Simulation summary

Task: estimate the vdW-DF-cx result for Tl2Sn2Te3 (R-3m).
Answer: crystal density 7.51 g/cm³ and ΔE vs. competing phases 27 meV per atom

Task: estimate the r²SCAN result for BiHfOF5 (P21/m).
Answer: crystal density 7.46 g/cm³ and cohesion energy 5.20 eV atom⁻¹